1. Br$_4$Cs$_3$Fr$_2$H in Cm, monoclinic: optPBE-vdW (remark: doubtful: the cell and its end members may not have kept one structure) energy of mixing from Fr5HBr4 and Cs5HBr4 in the I4/m structure 0.743 meV/atom